intermetallic HfZn (Pm-3m) was studied in r2SCAN, where its ρph(300 K) along the best-conducting direction (r2SCAN) equals 20.32 μΩ-cm, its resistivity anisotropy ρ_max/ρ_min (r2SCAN) equals 1.00, its Ziman resistivity ρe-ph at T = 77 K (r²SCAN) equals 3.94 μΩ-cm, its temperature coefficient of the phonon-limited resistivity at room temperature in r2SCAN equals 0.349 % per K, its Drude momentum relaxation time at room temperature calculated with r²SCAN equals 30.5 fs and its Drude plasma frequency calculated with r2SCAN equals 2.81 eV.

MgZn2-type ScTc2 was studied in r2SCAN, where its ρph(300 K) along the best-conducting direction (r2SCAN) equals 74.25 μΩ-cm, its resistivity anisotropy ρ_max/ρ_min (r2SCAN) equals 1.37, its Ziman resistivity ρe-ph at T = 77 K (r²SCAN) equals 16.99 μΩ-cm, its temperature coefficient of the phonon-limited resistivity at room temperature in r2SCAN equals 0.352 % per K, its Drude momentum relaxation time at room temperature calculated with r²SCAN equals 2.7 fs and its Drude plasma frequency calculated with r2SCAN equals 4.44 eV.

Within r2SCAN, the scandium hafnium arsenide Sc3HfAs4 (Pm-3m) is found to have a ρph(300 K) along the best-conducting direction (r2SCAN) of 18.89 μΩ-cm, a resistivity anisotropy ρ_max/ρ_min (r2SCAN) of 1.00, a Ziman resistivity ρe-ph at T = 77 K (r²SCAN) of 2.56 μΩ-cm, a temperature coefficient of the phonon-limited resistivity at room temperature in r2SCAN of 0.373 % per K, an electron mean free time in the Drude model at room temperature of 16.0 fs and a Drude plasma frequency calculated with r2SCAN of 4.02 eV.

Within r2SCAN, KNaTaWO6 (R3m) is found to have a ρph(300 K) along the best-conducting direction (r2SCAN) of 18.06 μΩ-cm, a resistivity anisotropy ρ_max/ρ_min (r2SCAN) of 2.70, a Ziman resistivity ρe-ph at T = 77 K (r²SCAN) of 1.51 μΩ-cm, a temperature coefficient of the phonon-limited resistivity at room temperature in r2SCAN of 0.490 % per K, a Drude momentum relaxation time at room temperature calculated with r²SCAN of 19.6 fs and a Drude plasma frequency calculated with r2SCAN of 3.31 eV.

Within r2SCAN, the magnesium hafnium boride Mg2HfB6 (P6/mmm) is found to have a ρph(300 K) along the best-conducting direction (r2SCAN) of 6.76 μΩ-cm, a resistivity anisotropy ρ_max/ρ_min (r2SCAN) of 4.30, a Ziman resistivity ρe-ph at T = 77 K (r²SCAN) of 0.68 μΩ-cm, a phonon-limited TCR at room temperature of 0.568 % per K, a Drude momentum relaxation time at room temperature calculated with r²SCAN of 18.1 fs and a Drude plasma frequency calculated with r2SCAN of 4.42 eV.

SiBC2 (P-4m2) was studied in r2SCAN, where its ρph(300 K) along the best-conducting direction (r2SCAN) equals 10.50 μΩ-cm, its resistivity anisotropy ρ_max/ρ_min (r2SCAN) equals 1.39, its Ziman resistivity ρe-ph at T = 77 K (r²SCAN) equals 0.50 μΩ-cm, its temperature coefficient of the phonon-limited resistivity at room temperature in r2SCAN equals 0.596 % per K, its Drude momentum relaxation time at room temperature calculated with r²SCAN equals 10.0 fs and its Drude plasma frequency calculated with r2SCAN equals 6.50 eV.

Within r2SCAN, intermetallic LiAg4 (I4/mmm) is found to have a ρph(300 K) along the best-conducting direction (r2SCAN) of 3.15 μΩ-cm, a resistivity anisotropy ρ_max/ρ_min (r2SCAN) of 1.47, a Ziman resistivity ρe-ph at T = 77 K (r²SCAN) of 0.63 μΩ-cm, a temperature coefficient of the phonon-limited resistivity at room temperature in r2SCAN of 0.363 % per K, a Drude momentum relaxation time at room temperature calculated with r²SCAN of 20.9 fs and a Drude plasma frequency calculated with r2SCAN of 8.16 eV.

pyrite-type palladium diarsenide was studied in r2SCAN, where its ρph(300 K) along the best-conducting direction (r2SCAN) equals 24.96 μΩ-cm, its resistivity anisotropy ρ_max/ρ_min (r2SCAN) equals 1.00, its Ziman resistivity ρe-ph at T = 77 K (r²SCAN) equals 3.46 μΩ-cm, its temperature coefficient of the phonon-limited resistivity at room temperature in r2SCAN equals 0.370 % per K, its Drude momentum relaxation time at room temperature calculated with r²SCAN equals 50.8 fs and its Drude plasma frequency calculated with r2SCAN equals 1.96 eV.

Within r2SCAN, intermetallic LiSr4 (I4/mmm) is found to have a ρph(300 K) along the best-conducting direction (r2SCAN) of 21.38 μΩ-cm.

Hf2Zr3AlSi2N (C2/c) was studied in r2SCAN, where its ρph(300 K) along the best-conducting direction (r2SCAN) equals 85.25 μΩ-cm, its resistivity anisotropy ρ_max/ρ_min (r2SCAN) equals 1.67, its Ziman resistivity ρe-ph at T = 77 K (r²SCAN) equals 16.12 μΩ-cm, its temperature coefficient of the phonon-limited resistivity at room temperature in r2SCAN equals 0.372 % per K, its Drude momentum relaxation time at room temperature calculated with r²SCAN equals 10.4 fs and its Drude plasma frequency calculated with r2SCAN equals 2.11 eV.

ScNiAl2 (Cmcm) was studied in r2SCAN, where its ρph(300 K) along the best-conducting direction (r2SCAN) equals 11.48 μΩ-cm, its resistivity anisotropy ρ_max/ρ_min (r2SCAN) equals 2.12, its Ziman resistivity ρe-ph at T = 77 K (r²SCAN) equals 1.83 μΩ-cm, its temperature coefficient of the phonon-limited resistivity at room temperature in r2SCAN equals 0.389 % per K, its Drude momentum relaxation time at room temperature calculated with r²SCAN equals 17.3 fs and its Drude plasma frequency calculated with r2SCAN equals 4.07 eV.

the aluminum titanium nitride AlTi4N5 (I4/mmm) was studied in r2SCAN, where its ρph(300 K) along the best-conducting direction (r2SCAN) equals 20.37 μΩ-cm, its resistivity anisotropy ρ_max/ρ_min (r2SCAN) equals 4.03, its Ziman resistivity ρe-ph at T = 77 K (r²SCAN) equals 1.96 μΩ-cm, its temperature coefficient of the phonon-limited resistivity at room temperature in r2SCAN equals 0.437 % per K, its Drude momentum relaxation time at room temperature calculated with r²SCAN equals 4.6 fs and its Drude plasma frequency calculated with r2SCAN equals 6.27 eV.